r²SCAN run on Cu₂Si₂Y in I4/mmm, #139, (101) facet finished: workfunction = 3.15 eV
r²SCAN run on N₅Sc₄Ta in Immm, #71, (010) facet finished: workfunction = 2.14 eV
r²SCAN run on Hf₂IrTc in Fm-3m, #225, (111) facet finished: workfunction = 3.60 eV
r2SCAN+rVV10 run on SrPdPtAs2 in P21/c, (101) surface finished: workfunction = 4.05 eV
r2SCAN+rVV10 run on Ca3Pd2 in I4/mmm, (001) surface finished: workfunction = 3.06 eV
r²SCAN run on GeSiZr₃ in Cmmm, #65, (130) facet finished: workfunction = 3.21 eV
r²SCAN run on LaPd5 in P6/mmm, (10-12) surface finished: workfunction = 4.12 eV
r²SCAN run on Heusler AlCo₂Ti in Fm-3m, #225, (331) facet finished: workfunction = 4.01 eV
r²SCAN run on Sc3AgGa2 in P-3m1, (12-34) surface finished: workfunction = 3.59 eV
r²SCAN run on Ca₂GaZn₇ in P-4m2, #115, (111) facet finished: workfunction = 3.78 eV
r²SCAN run on Ta3AlB8 in P6/mmm, (0001) surface finished: workfunction = 4.70 eV
r²SCAN run on Pd₂SrZn₂ in I4/mmm, #139, (114) facet finished: workfunction = 3.55 eV
r²SCAN run on COZr₂ in C2/c, #15, (001) facet finished: workfunction = 2.45 eV
r²SCAN run on MgPtSr in Pnma, #62, (101) facet finished: workfunction = 2.60 eV
r²SCAN run on Ti5Si4 in P41212, (302) surface finished: workfunction = 4.36 eV
r²SCAN run on Ni₂Si₂U in I4/mmm, #139, (103) facet finished: workfunction = 3.94 eV